Simulation summary

Ru (space group P6_3/mmc, #194), Al solute atom at the (0001) surface, (01-19) vicinal, no reconstruction, average terrace width 10.5 Å, alternating A/B steps, first-layer Al_Ru at the base of step B (close-packed, triangular microfacet), 1 Al/8.1 Å of step by DFT-PBEsol → height h above the ideal (unrelaxed) step edge -2.05 Å, lateral offset from the unrelaxed step edge toward the lower terrace 0.87 Å, closest Al-Ru contact 2.57 Å
Cu (space group Fm-3m, #225), O atom adsorption on the (111) surface, 12.4 Å terraces separated by type-A steps on unreconstructed (557), one step-bound O for every 7.6 Å of step, each with 2 step-edge and 2 step-bottom Cu neighbors by DFT-PBEsol → height h above the ideal (unrelaxed) step edge -0.40 Å, lateral offset from the unrelaxed step edge toward the lower terrace 1.27 Å, closest O-Cu contact 1.93 Å